Simulation summary

FePtPd14 (space group No. 38) by HSE06 => DOS within ~0.4 eV of EF 0.613 states/eV per atom, near-EF spin polarization -67.88 %, highest spin magnetic moment among all atomic sites 3.858 μB
KRbLiHgF6 (space group No. 131) by PBEsol => DOS within ~0.4 eV of EF 0.450 states/eV per atom, energy relative to the F-43m ordering -0.888 meV/atom
Bi4S3 (space group No. 166), on the lattice of Sb4S3 by LDA => DOS within ~0.4 eV of EF 0.200 states/eV per atom
Nb7Pt (space group No. 166) by LDA => DOS within ~0.4 eV of EF 0.854 states/eV per atom
Ti2Ta2Se7Te (space group No. 6) by rev-vdW-DF2 => DOS within ~0.4 eV of EF 0.479 states/eV per atom
TaNb2Si6 (space group I212121), I212121 order with 67% unlike pairs by LDA => DOS within ~0.4 eV of EF 0.317 states/eV per atom
Y4IrTe3 (space group No. 65), Imma order by optB88-vdW (remark: doubtful: a label or description may not fit the structure that was computed) => DOS within ~0.4 eV of EF 0.645 states/eV per atom
Ge5Si4C3 (space group Pm), +3.6% shear strain between [001] and [010] by rMS-RPBEl => DOS within ~0.4 eV of EF 0.074 states/eV per atom